Calculated properties

## amorphous Ga-Zn oxide (Ga:Zn = 5:1), Ga atom (neighbours O at 1.82, 1.84 and 1.90 Å; H at 1.80 Å; nearest metal Ga at 2.70 Å; 1.58 Å from the defect) at an O vacancy holding one H (charge 0; as H on metal; the missing O was bonded to 3 Ga and 1 Zn; nearest metals Ga at 1.6 Å, Ga at 1.9 Å, Ga at 2.0 Å, Zn at 2.6 Å and Ga at 3.5 Å)
HSE06 on r2SCAN geometries results
remark: not checked against measurements; a learned potential made the glass; this method's Ga and In couplings were 30 to 70% too small in two measured radicals; the isotropic part lacks core polarization; this form is never the stable one in HSE06
A_iso(⁶⁹Ga): 438 MHz
gallium-69 principal hyperfine value of least magnitude: 402 MHz
principal ⁶⁹Ga HFCC (middle in magnitude): 403 MHz
principal ⁶⁹Ga HFCC (largest in magnitude): 510 MHz

## amorphous In-Ga-Zn oxide (In:Ga:Zn = 1:3:6), Ga atom (neighbours O at 1.87, 1.89, 1.93, 1.99 and 2.01 Å; nearest metal Zn at 2.80 Å; 3.84 Å from the defect) at an O vacancy holding one H (charge 0; as H on metal; the missing O was bonded to 2 Ga and 1 Zn; nearest metals Ga at 1.7 Å, Zn at 2.0 Å, Ga at 2.3 Å, Zn at 3.2 Å and Ga at 3.3 Å)
DFT (r2SCAN) results
remark: not checked against measurements; a learned potential made the glass; this method's Ga and In couplings were 30 to 70% too small in two measured radicals; the isotropic part lacks core polarization; this form is never the stable one in HSE06
A_iso(⁶⁹Ga): 72.2 MHz
gallium-69 principal hyperfine value of least magnitude: 68.6 MHz
principal ⁶⁹Ga HFCC (middle in magnitude): 69.1 MHz
principal ⁶⁹Ga HFCC (largest in magnitude): 78.8 MHz

## amorphous InGaZnO4, Ga atom (neighbours O at 1.87, 1.88 and 1.90 Å; H at 1.73 Å; nearest metal Ga at 2.91 Å; 1.66 Å from the defect) at an O vacancy holding one H (charge 0; as H on metal; the missing O was bonded to 2 Ga and 1 Zn; nearest metals Ga at 1.7 Å, Ga at 1.8 Å, Zn at 2.0 Å, Zn at 3.8 Å and In at 3.8 Å)
LAK on r2SCAN geometries results
remark: not checked against measurements; a learned potential made the glass; it may ionize in a larger cell; the isotropic part lacks core polarization; this form is never the stable one in HSE06
A_iso(⁶⁹Ga): 75.0 MHz
gallium-69 principal hyperfine value of least magnitude: 50.0 MHz
principal ⁶⁹Ga HFCC (middle in magnitude): 52.0 MHz
principal ⁶⁹Ga HFCC (largest in magnitude): 122 MHz

## non-crystalline Ga-Zn oxide of metal composition Ga:Zn = 1:1, Ga atom (neighbours O at 1.83, 1.85, 1.86 and 1.88 Å; nearest metal Ga at 3.02 Å; 4.72 Å from the defect) at an O vacancy holding one H (charge 0; as H on metal; the missing O was bonded to 2 Ga and 2 Zn; nearest metals Zn at 1.8 Å, Ga at 2.1 Å, Zn at 2.6 Å, Ga at 2.8 Å and Zn at 3.1 Å)
HSE06 on r2SCAN geometries results
remark: not checked against measurements; a learned potential made the glass; it may ionize in a larger cell; this method's Ga and In couplings were 30 to 70% too small in two measured radicals; the isotropic part lacks core polarization; this form is never the stable one in HSE06
A_iso(⁶⁹Ga): 107 MHz
gallium-69 principal hyperfine value of least magnitude: 104 MHz
principal ⁶⁹Ga HFCC (middle in magnitude): 105 MHz
principal ⁶⁹Ga HFCC (largest in magnitude): 111 MHz